Calculated properties

[PBEsol+U] BCuO₂ (I-42d), Pb_B, 1/10 substitution: calculated widest band gap in the vicinity of the Fermi level = 2.101 eV, calculated occupied-unoccupied gap = 0.000 eV